Formula; Case; Functional; Remark; (+4/+3) charge transition level above the a-In3GaZn2O8 VBM [eV]
W_In with added H near the a-HfO2/a-In3GaZn2O8 interface; 6.6 Å into the amorphous In3GaZn2O8 from interface 1; TASK; "one site in one model; the glass itself may hold the carrier; the same calculation in HSE06 missed its lab check"; 1.86